DFT results

With r2SCAN+D4, we obtain for BiAu3S3 (R3c) an E_form of -0.20 eV/atom.
With r2SCAN+rVV10, we obtain for Ba2BeCdTe4 (I-42m) an E_form of -1.20 eV/atom.